baddeleyite-type hafnium oxide, interstitial Cu atom neighboring Y incorporated on the Hf sublattice, charge -1, spin 1/2, about C1 symmetry, nucleus: O with 1 Cu at 1.97 Å and 3 Hf at 2.12 to 2.16 Å, 1.97 Å from the atom with the most spin | DD-PBE0 on HSE06 geometries (remark: this charge is never the stable one) | ¹⁷O isotropic hyperfine coupling constant -29.9 MHz | anisotropic ¹⁷O hyperfine coupling constant b (A∥ = a + 2b) -12.1 MHz | eQV_zz/h at the ¹⁷O nucleus -1.67 MHz | integrated spin magnetization in the atom's Voronoi volume 0.073 electrons